Calculated properties

Calculations on Bi substituting for Te in In2Ga2Se3Te [P3m1] (1 in 4) with hybrid DFT (HSE06) yield a calculated E_LUMO − E_HOMO of 0.000 eV.

With DFT (LDA), we obtain for a neutral As vacancy (next to 2 Al and 2 In) in InGaAlAs3 [Cm] (36-atom cell) a calculated E_LUMO − E_HOMO of 0.000 eV.